DFT results

- bare TiN(100) slab, bis(ethylcyclopentadienyl)ruthenium adsorbed on a full inhibitor layer of methanethiol (bound by MeSH → CH3S* + ½ H2; 6.2 per nm²), less one molecule per cell,, surface cell area 1.78 nm², p = 10 Pa: transition-state theory on optB88-vdW//r2SCAN+rVV10 (remark: not checked against measurements; with estimated vibrations) log10 of the equilibrium fractional coverage by the intact molecule, ignoring reactions (250 °C) -7.1
- β-Si₃N₄, Hᵢ defect, charge state +1, free-carrier scattering neglected, defect concentration 1 × 10²⁰ cm⁻³: r2SCAN + T-matrix and Boltzmann transport (remark: this method missed its lab check on dopants that give free carriers; the defect's scattering is probably a little low; this method makes the pure crystal's conductivity far too high) mean phonon-defect scattering rate from the force-constant change alone (2 THz) 0.070 ns⁻¹, mean phonon-defect scattering rate from the force-constant change alone (3 THz) 0.44 ns⁻¹, mean phonon-defect scattering rate from the force-constant change alone (4 THz) 1.4 ns⁻¹, mean phonon-defect scattering rate from the force-constant change alone (6 THz) 8.9 ns⁻¹, mean phonon-defect scattering rate from the force-constant change alone (8 THz) 15 ns⁻¹, mean phonon-defect scattering rate from the force-constant change alone (12 THz) 35 ns⁻¹